First-principles data

[r²SCAN+rVV10 with HSE06 band edges] orthorhombic ordered Mg0.5Zn0.5Se (#31): p-type Fermi-level pinning energy relative to the valence band maximum = -0.07 eV, n-type doping limit (E_CBM − E_F) = -0.08 eV
[r²SCAN+rVV10 with HSE06 band edges] cubic Au3Bi4La3 (#220): p-type Fermi-level pinning energy relative to the valence band maximum = -0.37 eV, n-type doping limit (E_CBM − E_F) = -0.31 eV